Calculated properties

| crystal | system | method | remark | ¹⁷O quadrupolar coupling constant C_Q [MHz] |
|---|---|---|---|---|
| amorphous-phase InGaZnO4 | O atom (bonded to 2 In and 2 Zn; 2.90 Å from the defect) at an O vacancy holding one H (charge +1; as H on metal; the missing O was bonded to 2 In, 1 Ga and 1 Zn; nearest metals Ga at 2.0 Å, In at 2.3 Å, Zn at 2.3 Å, In at 2.4 Å and Zn at 3.3 Å) | HSE06 on r2SCAN geometries | such values missed their lab check; a learned potential made the glass | 2.44 |